Simulation summary

A C atom (in C3H5O2; bonded to 2 H and 2 C) of reacted EtCOOH (split into C3H5O2 (on Hf) and H (on O)) on (-111)-oriented monoclinic HfO2 after surface hydroxylation (2.3 × 10¹⁴ terminal and 2.3 × 10¹⁴ bridging OH groups/cm²) (coverage 0.76 per nm²) was studied in r2SCAN+rVV10 (remark: other products may be lower), where its shortest C–H bond length equals 1.09 Å, its d_max(C–H) equals 1.10 Å, its smallest bonded C–C distance equals 1.51 Å, its longest C-C bond distance equals 1.52 Å and its perpendicular height above the outermost heavy atom of the adsorbate-free substrate equals 2.1 Å. A C atom (bonded to 3 H and N; C-N 1.46 Å) of intact adsorbed Mo(NMe2)4 on amorphous Al2O3 with 7.2 OH per nm² (coverage 0.90 per nm²) was studied in r2SCAN+rVV10 (remark: one small patch, and a learned potential made the glass; the surface is metastable, as it has a lower form; at best metastable, as a reacted form is lower), where its shortest C–H bond length equals 1.09 Å, its d_max(C–H) equals 1.10 Å and its perpendicular height above the outermost heavy atom of the adsorbate-free substrate equals 0.3 Å.